Computed values

Formula, Space group, System, Functional, Remark, Result
rhombohedral strontium cyanate (SrC2O2N2), R3c, "(11-20) facet, top layer O, then O and Sr, from the bulk band edges", r2SCAN meta-GGA, -, electron affinity 1.1 eV
Mg0.625Zn0.375GeP2, I-42d, randomly mixed alloy, HSE06 hybrid DFT, -, calculated band gap with spin-orbit coupling 2.08 eV; calculated least direct gap 2.09 eV; calculated gap bowing -0.02 eV
tetragonal Ag2ZnSiSe4, I-4, "vacancy on the Ag sublattice (V_Ag), Wyckoff 2c, x = 0, y = 0.5, z = 0.25, in the chemical potential limit that most favors the defect", r2SCAN with HSE06 band edges, -, formation energy with Fermi level in mid gap -0.04 eV
bixbyite In2O3, Ia-3, interstitial O next to interstitial O, HSE06 hybrid DFT, shallow levels aren't counted, highest stable charge 2 e; lowest stable charge -2 e
tetragonal Zn2SnSe4, I-4, N substitutional on Se (N_Se), r2SCAN+rVV10 with HSE06 band edges, further charges may be stable, emission width at 300 K (electron capture at charge 0) 0.32 eV
m-zirconia, -, Si substitutional on Zr next to a Ti substitutional on Zr (Si_Zr–Ti_Zr), r2SCAN meta-GGA, some electrons of Si_Zr–Ti_Zr(-2) may be the host's own; some electrons of Si_Zr–Ti_Zr(-3) may be the host's own, transition level above valence band (-2/-3) 4.25 eV
rhombohedral SrNi(CO3)2, R-3, -, r2SCAN+U, -, nearest neighbours (C–O) 1.29 Å; nearest neighbours (Ni–O) 2.07 Å; nearest neighbours (Sr–O) 2.53 Å
CrV2S6, P2/c, -, r2SCAN+rVV10, -, layer strain when freed 0.0 %; layer spacing in the crystal 5.94 Å; shortest contact between layers 3.55 Å